formula  system  functional  remark  result
TiN(100) (clean surface)  reaction [C4H9S]* + InCp → C5H5* + [C4H9S]In (InCp = (cyclopentadienyl)indium) at a full inhibitor layer of butanethiol (bound by BuSH → C4H9S* + ½ H2; 5.6 per nm²), slab cell with a surface area of 1.78 nm²  rev-vdW-DF2//r²SCAN+rVV10  not checked against measurements; from a constrained structure, not a true saddle; the reference layer relaxed to a lower form  TS energy relative to separated reactants 3.50 eV; activation barrier from the adsorbed state 3.74 eV
a-SiO2 (4.1 OH/nm²)  reaction O-H* + RuCpEt(CO)2 → O-Ru(C5H5)(CO)2* + C2H6 (RuCpEt(CO)2 = dicarbonyl(cyclopentadienyl)(ethyl)ruthenium) at a full inhibitor layer of bis(dimethylamino)dimethylsilane (bound by SiMe2(NMe2)2 + H* → SiC4H12N* + C2H7N; 2.1 per nm²), slab cell with a surface area of 1.45 nm²  optB88-vdW//r²SCAN+rVV10  not checked against measurements; a structure isn't fully relaxed; from a constrained structure, not a true saddle; one patch of a glass that a learned potential made; the slab has a lower form  TS energy relative to separated reactants 2.57 eV; activation barrier from the adsorbed state 3.59 eV; ΔE‡ shift of the TS level by the inhibitor (inhibited − uninhibited, best site on each) 2.73 eV
bare W(110) slab  reaction MoO2Cl2 → MoO2Cl2* (between the inhibitors) at a full inhibitor layer of ethanol (bound by EtOH → C2H5O* + ½ H2; 6.7 per nm²), less one molecule per cell,, slab cell with a surface area of 1.48 nm²  rev-vdW-DF2//r²SCAN+rVV10  not checked against measurements; the inhibitors move aside, over an unknown barrier; the reference layer relaxed to a lower form; the top may be a constrained point on the way into the layer  TS energy relative to separated reactants -0.15 eV
bare Ru(0001)  reaction RuO4 → RuO3* + O* at a full inhibitor layer of octylphosphonic acid (bound by OctPO3H2 → PC8H18O3* + ½ H2; 5.7 per nm²), 1.57 nm² cell  optB88-vdW//r²SCAN+rVV10  not checked against measurements; its electronic state is in doubt; the top may be a constrained point on the way into the layer  TS energy relative to separated reactants 2.09 eV; ΔE‡ shift of the TS level by the inhibitor (inhibited − uninhibited, best site on each) 6.66 eV
hydroxylated (-111) surface of monoclinic HfO2 with terminal and bridging OH coverages of 2.3 and 2.3 nm⁻², respectively  reaction [C6H6N]* + HfCl4 → Cl* + [C6H6N]HfCl3 at a full inhibitor layer of aniline (bound by aniline + OH* → C6H6N* + H2O; 4.6 per nm²), slab cell with a surface area of 1.31 nm²  rev-vdW-DF2//r²SCAN+rVV10  not checked against measurements; a higher saddle may lie on the way; an unconfirmed saddle  TS energy relative to separated reactants 2.66 eV; activation barrier from the adsorbed state 2.96 eV
bare Cu(111) slab  reaction [C4H7O2]* + Hf(NMe2)4 → NMe2* + [C4H7O2]Hf(NMe2)3* (Hf(NMe2)4 = tetrakis(dimethylamido)hafnium) at a full inhibitor layer of butanoic acid (bound by nPrCOOH → C4H7O2* + ½ H2; 6.1 per nm²), less one molecule per cell,, slab cell with a surface area of 1.48 nm²  r²SCAN+rVV10  not checked against measurements  TS energy relative to separated reactants 1.74 eV; activation barrier from the adsorbed state 2.36 eV